Calculated properties

Formula	System	Method	Remark	Result
thermal ALD of RuSi on Ru/Si-terminated CsCl-type RuSi(110) from RuCp2, then SiH4, then H2	doses: 10 Pa for 2 s then 100 Pa for 10 s then 100 Pa for 10 s, with 5 s purges	a mean-field microkinetic model on rev-vdW-DF2 (worse than guessing on published processes)	this model missed its lab check; growth from the precursor alone may be false; the model has no sink for the precursor's carbon, so any that stays limits growth; no growth of RuSi; that may be false, as this functional puts deposition too far uphill	net GPC (Ru, 100 °C) 0.00 atoms/nm²; net GPC (Si, 100 °C) 0.00 atoms/nm²
Ru(EtCp)(DMPD)–purge–O2–purge sequence for thermal ALD of Ru on a Ru(10-11) substrate	doses: 10 Pa for 2 s then 100 Pa for 10 s, with 5 s purges, dmpd: 2,4-dimethylpentadienyl	a mean-field microkinetic model on RPBE//rev-vdW-DF2 (worse than guessing on published processes)	this model missed its lab check; the model has no sink for the precursor's carbon, so any that stays limits growth; saturation is unsure, as dense layers rebuild the surface; etching; that may be false, as this functional puts deposition too far uphill; etching may be this functional's error	net GPC (Ru, 400 °C) -0.65 atoms/nm²